GGA-PBEsol run on HfNb₂Mo₃N₆ (space group P312) finished: elastic stiffness constant C33 = 786.0 GPa, elastic stiffness constant C44 = 261.9 GPa, polycrystalline Poisson's ratio ν (Hill average) = 0.253, longitudinal sound velocity v_l (polycrystalline) = 7.867 km s⁻¹, transverse elastic wave velocity in the polycrystal = 4.523 km s⁻¹, elastic Debye temperature θ_D = 686.2 K
HSE run on Hf2Ta2Al3 (space group P6/mmm) finished: elastic stiffness constant C33 = 222.0 GPa, elastic stiffness constant C44 = 74.75 GPa, polycrystalline Poisson's ratio ν (Hill average) = 0.239, longitudinal sound velocity v_l (polycrystalline) = 5.017 km s⁻¹, transverse elastic wave velocity in the polycrystal = 2.939 km s⁻¹, elastic Debye temperature θ_D = 372.0 K
GGA-PBEsol run on Ti₃ZnAl₂ (space group P4/mmm) finished: elastic stiffness constant C33 = 173.7 GPa, elastic stiffness constant C44 = 115.2 GPa, polarization-averaged intraband plasma energy = 4.048 eV, ω_p (basal plane) = 4.450 eV, c-axis unscreened plasma energy = 3.093 eV, ρ_0λ averaged over transport directions = 10.35 10⁻¹⁶ Ω m²
DFT-LDA run on SrCaNBr (space group R3̄m) finished: elastic stiffness constant C33 = 113.1 GPa, elastic stiffness constant C44 = 36.31 GPa, polycrystalline Poisson's ratio ν (Hill average) = 0.247, longitudinal sound velocity v_l (polycrystalline) = 5.104 km s⁻¹, transverse elastic wave velocity in the polycrystal = 2.957 km s⁻¹, elastic Debye temperature θ_D = 354.3 K
GGA-PBEsol run on MgRh₅ (space group P6̄2m) finished: elastic stiffness constant C33 = 387.8 GPa, elastic stiffness constant C44 = 83.30 GPa, polycrystalline Poisson's ratio ν (Hill average) = 0.300, longitudinal sound velocity v_l (polycrystalline) = 5.727 km s⁻¹, transverse elastic wave velocity in the polycrystal = 3.060 km s⁻¹, elastic Debye temperature θ_D = 423.5 K
GGA-PBEsol run on Nb₂Pt (space group I4/mcm) finished: elastic stiffness constant C33 = 455.0 GPa, elastic stiffness constant C44 = 97.26 GPa, polycrystalline Poisson's ratio ν (Hill average) = 0.325, longitudinal sound velocity v_l (polycrystalline) = 5.354 km s⁻¹, transverse elastic wave velocity in the polycrystal = 2.728 km s⁻¹, elastic Debye temperature θ_D = 351.6 K
GGA-PBEsol run on ZrTa₂SiC₂ (space group P6₃mc) finished: elastic stiffness constant C33 = 348.2 GPa, elastic stiffness constant C44 = 184.1 GPa, polycrystalline Poisson's ratio ν (Hill average) = 0.265, longitudinal sound velocity v_l (polycrystalline) = 6.157 km s⁻¹, transverse elastic wave velocity in the polycrystal = 3.483 km s⁻¹, elastic Debye temperature θ_D = 486.8 K
GGA-PBEsol run on CdZnPb₂As₄ (space group I4̄) finished: elastic stiffness constant C33 = 72.80 GPa, elastic stiffness constant C44 = 30.02 GPa, polycrystalline Poisson's ratio ν (Hill average) = 0.315, longitudinal sound velocity v_l (polycrystalline) = 3.496 km s⁻¹, transverse elastic wave velocity in the polycrystal = 1.817 km s⁻¹, elastic Debye temperature θ_D = 199.8 K
GGA-PBEsol run on CdAlSbS (space group R3m) finished: elastic stiffness constant C33 = 100.7 GPa, elastic stiffness constant C44 = 19.76 GPa, polycrystalline Poisson's ratio ν (Hill average) = 0.312, longitudinal sound velocity v_l (polycrystalline) = 4.363 km s⁻¹, transverse elastic wave velocity in the polycrystal = 2.280 km s⁻¹, elastic Debye temperature θ_D = 253.3 K
GGA-PBEsol run on GeSi₂ (space group I4̄m2) finished: elastic stiffness constant C33 = 144.2 GPa, elastic stiffness constant C44 = 71.29 GPa, polycrystalline Poisson's ratio ν (Hill average) = 0.220, H_V (empirical estimate) = 8.898 GPa, longitudinal sound velocity v_l (polycrystalline) = 6.925 km s⁻¹, transverse elastic wave velocity in the polycrystal = 4.150 km s⁻¹
GGA-PBEsol run on IrIn2 (space group P-62m) finished: elastic stiffness constant C33 = 113.6 GPa, elastic stiffness constant C44 = 56.05 GPa, polycrystalline Poisson's ratio ν (Hill average) = 0.366, longitudinal sound velocity v_l (polycrystalline) = 3.753 km s⁻¹, transverse elastic wave velocity in the polycrystal = 1.724 km s⁻¹, elastic Debye temperature θ_D = 216.7 K
HSE run on BaLa₂Se₃ (space group P3̄m1) finished: elastic stiffness constant C33 = 90.43 GPa, elastic stiffness constant C44 = 47.14 GPa, polycrystalline Poisson's ratio ν (Hill average) = 0.275, longitudinal sound velocity v_l (polycrystalline) = 4.112 km s⁻¹, transverse elastic wave velocity in the polycrystal = 2.291 km s⁻¹, elastic Debye temperature θ_D = 243.3 K
HISS run on Na2SrSiO4 (space group I-42m) finished: elastic stiffness constant C33 = 124.3 GPa, elastic stiffness constant C44 = 36.74 GPa, highest Γ-point phonon frequency of the simulation cell = 897.4 cm^-1, polycrystalline Poisson's ratio ν (Hill average) = 0.334, longitudinal sound velocity v_l (polycrystalline) = 5.816 km s⁻¹, transverse elastic wave velocity in the polycrystal = 2.902 km s⁻¹
GGA-PBEsol run on Y2NiGa (space group P4/mmm) finished: elastic stiffness constant C33 = 109.3 GPa, elastic stiffness constant C44 = 39.36 GPa, polarization-averaged intraband plasma energy = 3.643 eV, ω_p (basal plane) = 3.933 eV, c-axis unscreened plasma energy = 2.978 eV, ρ_0λ averaged over transport directions = 16.00 10⁻¹⁶ Ω m²
r²SCAN+D3(BJ) run on Ti₃Se₂Te₄ (space group P3̄m1) finished: elastic stiffness constant C33 = 37.66 GPa, elastic stiffness constant C44 = 16.21 GPa, polycrystalline Poisson's ratio ν (Hill average) = 0.222
GGA-PBEsol run on Al₂Se₂Te (space group I4₁md) finished: elastic stiffness constant C33 = 40.05 GPa, elastic stiffness constant C44 = 18.23 GPa, polycrystalline Poisson's ratio ν (Hill average) = 0.216, longitudinal sound velocity v_l (polycrystalline) = 3.380 km s⁻¹, transverse elastic wave velocity in the polycrystal = 2.033 km s⁻¹, elastic Debye temperature θ_D = 220.6 K
GGA-PBEsol run on YPt₅Al₂ (space group I4/mmm) finished: elastic stiffness constant C33 = 266.1 GPa, elastic stiffness constant C44 = 94.16 GPa, polycrystalline Poisson's ratio ν (Hill average) = 0.325, longitudinal sound velocity v_l (polycrystalline) = 4.480 km s⁻¹, transverse elastic wave velocity in the polycrystal = 2.280 km s⁻¹, elastic Debye temperature θ_D = 305.0 K
HSE run on SrCa₂LaNi (space group P4/mmm) finished: elastic stiffness constant C33 = 59.44 GPa, elastic stiffness constant C44 = 20.24 GPa, polycrystalline Poisson's ratio ν (Hill average) = 0.248, longitudinal sound velocity v_l (polycrystalline) = 3.839 km s⁻¹, transverse elastic wave velocity in the polycrystal = 2.223 km s⁻¹, elastic Debye temperature θ_D = 220.5 K
HSE run on BaLa₂O₂ (space group I4/mmm) finished: elastic stiffness constant C33 = 44.93 GPa, elastic stiffness constant C44 = 2.32 GPa, polycrystalline Poisson's ratio ν (Hill average) = 0.325
GGA-PBEsol run on YAu₂Al₃ (space group P6/mmm) finished: elastic stiffness constant C33 = 237.5 GPa, elastic stiffness constant C44 = 56.20 GPa, polarization-averaged intraband plasma energy = 5.391 eV, ω_p (basal plane) = 5.523 eV, c-axis unscreened plasma energy = 5.119 eV, ρ_0λ averaged over transport directions = 15.08 10⁻¹⁶ Ω m²
GGA-PBEsol run on Sr₃CaLi₂ (space group P4/mmm) finished: elastic stiffness constant C33 = 18.93 GPa, elastic stiffness constant C44 = 12.98 GPa, polarization-averaged intraband plasma energy = 3.408 eV, ω_p (basal plane) = 3.428 eV, c-axis unscreened plasma energy = 3.367 eV, ρ_0λ averaged over transport directions = 18.93 10⁻¹⁶ Ω m²
HSE run on Al₄N₃P (space group P3m1) finished: elastic stiffness constant C33 = 308.2 GPa, elastic stiffness constant C44 = 74.17 GPa, polycrystalline Poisson's ratio ν (Hill average) = 0.266, H_V (empirical estimate) = 13.42 GPa, longitudinal sound velocity v_l (polycrystalline) = 9.607 km s⁻¹, transverse elastic wave velocity in the polycrystal = 5.424 km s⁻¹
GGA-PBEsol run on BaHfV₂O₈ (space group P3̄m1) finished: elastic stiffness constant C33 = 99.66 GPa, elastic stiffness constant C44 = 24.85 GPa, polycrystalline Poisson's ratio ν (Hill average) = 0.324, longitudinal sound velocity v_l (polycrystalline) = 4.837 km s⁻¹, transverse elastic wave velocity in the polycrystal = 2.469 km s⁻¹, elastic Debye temperature θ_D = 324.5 K
BEEF-vdW run on HfZr₃Cl₈ (space group R3m) finished: elastic stiffness constant C33 = 30.49 GPa, elastic stiffness constant C44 = 4.40 GPa, highest Γ-point phonon frequency of the simulation cell = 325.2 cm^-1, ΔH_mix relative to ZrCl₂ (R3m) and HfCl₂ (R3m) = -0.342 meV per atom, polycrystalline Poisson's ratio ν (Hill average) = 0.260